Calculated properties

Calculations on an O atom (bonded to 2 In, 1 Ga and 1 Zn at 1.93 to 2.28 Å) in InGaZnO4 (amorphous, quench rate = 270 K/ps) (defect-free, quenched sample 8) with LAK on r2SCAN geometries (remark: such values missed their lab check; a learned potential made the glass) yield a quadrupole coupling C_Q of ¹⁷O of 4.79 MHz. With r2SCAN+rVV10, we obtain for the reaction O-H* + SiPh(OMe)3 → O-Si(OMe)3* + C6H6 (first ligand exchange) on amorphous SiO2 with 4.1 OH per nm² (1.45 nm² cell) (remark: this method missed its lab check on barriers; one patch of a glass that a learned potential made) an activation barrier (from the adsorbed state) of 1.70 eV, a transition-state energy (relative to the separated reactants) of 0.24 eV, a reverse barrier (from the adsorbed products) of 2.49 eV and an overall barrier (largest rise from any state to a later one, desorption included) of 1.70 eV.